Ca2AlTaO6 in #123 by GW (G₀W₀@PBE) -> calculated min. direct gap 4.034 eV